According to r2SCAN meta-GGA, Hf$_2$Cr$_2$C$_3$ (C2/m, monoclinic) has a density of 10.00 g/cm3, a formation energy with respect to competing phases of 55 meV per atom, a cohesive energy per atom of 6.67 eV per atom and an electronic density of states at the Fermi level N(E$_F$) of 0.35 per eV per atom.